compound; method; mean Li half-cell voltage on discharge to 1.5 V [V]; Li storage capacity down to 1.5 V [mAh/g]; ΔV/V_0 after Li uptake to a lower cutoff of 1.5 V [%]; capacity fraction attributable to Cu if fully reduced [%]
3R delafossite CuO2Y; r²SCAN; 2.25; 145; -1; 100